Computed values

Crystal; System; Theory; Remark; Result
an O vacancy near the interface of HfSiO4 on Si(001); 1.2 Å into the amorphous HfSiO4 from interface 2, the lower (001) face of Si against HfSiO4, at a site bonded to 1 Hf + 1 Si; HSE06; "one site in one model; a metastable level; not converged with the cell's size; a lower structure may be missing; this method missed its lab check"; "transition level above valence band of Si (+2/+1) 0.02 eV; transition level below conduction band of Si (+2/+1) 1.11 eV; transition level above valence band of amorphous HfSiO4 (+2/+1) 3.33 eV; transition level below conduction band of amorphous HfSiO4 (+2/+1) 2.57 eV"
interstitial O near the SiO2/Si(111) interface; z = 5.6 Å into a-SiO2 (z = 0 at interface 2), nearest bonded atoms 2 Si at q = 0 and 2 Si at q = -2; HISS; "one site in one model; a metastable level in HSE06; the defect moves or rebonds away from this site; the same calculation in HSE06 missed its lab check"; transition level above valence band of Si (0/-1) 0.41 eV